{"compound": "TiBa₃O₅", "space_group": "No. 140", "method": "r²SCAN", "mean atomic volume [A^3/atom]": 17.6}
{"compound": "YSBr", "space_group": "No. 59", "method": "HSE06", "theoretical electronic band gap [eV]": 3.88}
{"compound": "AlIrU", "space_group": "No. 189", "method": "r²SCAN", "volumetric mass density [g/cc]": 13.34, "cohesive energy E_c [eV atom⁻¹]": 6.20, "density of states at the Fermi energy [per eV per atom]": 0.60}
{"compound": "double perovskite TiZnLa₂O₆", "method": "PBE", "total magnetic moment per atom [μ_B/atom]": 0.00}
{"compound": "SrBi2O4", "space_group": "R-3m", "method": "r²SCAN", "ΔE_f [eV atom⁻¹]": -1.79}
{"compound": "Co₂I₃Cl", "space_group": "No. 5", "method": "HSE06", "theoretical electronic band gap [eV]": 3.40}
{"compound": "MnCoP", "space_group": "P-62m", "method": "r²SCAN", "max. atomic moment [Bohr magnetons]": 3.15, "spin polarization ratio at the Fermi energy (absolute value) [%]": 49}
{"compound": "Rb2FeO3", "space_group": "Cmcm", "method": "r2SCAN+U", "ΔE_f [eV atom⁻¹]": -1.54}
{"compound": "VThB₄", "space_group": "No. 65", "method": "r²SCAN", "shear modulus of elasticity [GPa]": 192.2, "Young's modulus E [GPa]": 442}
{"compound": "NiZnTe", "space_group": "No. 216", "method": "r2SCAN+rVV10", "ΔE_f [eV atom⁻¹]": -0.20}
{"compound": "WTi₂B₆", "space_group": "No. 191", "method": "r²SCAN", "total magnetic moment per atom [μ_B/atom]": 0.00}
{"compound": "PuBaCs₂O₆", "space_group": "No. 225", "method": "r²SCAN", "total magnetic moment per atom [μ_B/atom]": 0.00}
{"compound": "FeBi₂KO₆", "space_group": "No. 146", "method": "HSE06", "theoretical electronic band gap [eV]": 2.15}
{"compound": "MoZrP", "space_group": "No. 189", "method": "PBE", "volumetric mass density [g/cc]": 7.53, "energy relative to competing phases [meV per atom]": -60, "cohesive energy E_c [eV atom⁻¹]": 6.34, "density of states at the Fermi energy [per eV per atom]": 0.43}
{"compound": "MnSbO2(OH)", "space_group": "Cc", "method": "r2SCAN+U", "total magnetic moment per atom [μ_B/atom]": 0.00}
{"compound": "Al₂Mn₂Ca", "space_group": "No. 139", "method": "r²SCAN", "max. atomic moment [Bohr magnetons]": 3.66, "magnetisation μ_0M [T]": 0.00, "spin polarization ratio at the Fermi energy (absolute value) [%]": 0.0, "ferromagnetic stabilization energy relative to the lowest competing magnetic order [meV per magnetic atom]": -223.2}